Within r2SCAN, AlN in P4_2/mnm, tetragonal (-1.5% uniaxial deformation along [110]) is found to have an average transverse strain of 0.296 %.
BaSrNi2Si2 in P4mm was studied in vdW-DF3-opt2, where its DOS near EF (about ±0.2 eV) equals 0.669 states/eV per atom.
Within LDA, ScZr2Al in P4/mmm is found to have a θD from elastic constants of 346.0 K.
Within r2SCAN, AgF5Fr in C2/m, monoclinic (ε_biax = -1% in the (010) plane) is found to have a theoretical band gap of 0.00 eV.
Co2CuHf in P4/mmm, tetragonal was studied in r2SCAN (remark: without LO-TO splitting), where its highest phonon wavenumber at q = 0 (without LO–TO splitting) equals 261 cm^-1.
Within TPSS, B2 AlTi is found to have a mean atomic volume of 15.9 A^3/atom.
Within HSE06, S2Sc in C2/m, monoclinic is found to have a theoretical band gap of 2.39 eV.
Within HSE06+D3, CdAt2 in R-3m (at 1.5 GPa) is found to have a frequency of the lowest Γ-point optical mode (negative values denote imaginary frequencies) of 40.87 cm^-1.
PbGaAlSe4 in P4/nbm was studied in LDA, where its theoretical band gap equals 0.96 eV.
CuRuW2 in Cmmm, orthorhombic was studied in PBEsol, where its mean atomic volume equals 14.1 A^3/atom.
LaMg6Sc in P4/mmm, tetragonal was studied in PET-OMat-S (machine-learned potential), where its compression modulus equals 37 GPa.
Within r2SCAN, AlGa3O8Ti in Cm, monoclinic (under 5 GPa) is found to have an a-axis lattice constant of 11.87 Å, a b-axis lattice constant of 2.979 Å, a lattice constant c of 9.397 Å, a D_calc of 4.994 g/cm3, an average nearest-neighbor distance of 1.849 Å and a minimum distance from Ti to its nearest neighbors of 1.893 Å.
Al4Ir5Ta in P4/mmm, tetragonal was studied in HSE06, where its enthalpy of formation equals -1.11 eV atom⁻¹.
Within MACE-MPA-0 (machine-learned potential), SrCdZn2In in Imm2 is found to have a VRH shear modulus G of 16.77 GPa, an aggregate Young's modulus Y (VRH) of 43.87 GPa, a Hill-averaged Poisson ratio of 0.308, a longitudinal sound velocity vl (polycrystalline) of 3.164 km s⁻¹, a S-wave velocity of the polycrystalline material of 1.667 km s⁻¹ and a θD from elastic constants of 191.0 K.
γ-InSe in R3m (-1.5% uniaxial strain along [1-100]) was studied in r2SCAN+D3(BJ), where its mean atomic volume equals 29.4 A^3/atom.
Within PBE0, AsN2O2Sb in P1, triclinic is found to have a theoretical band gap of 4.01 eV.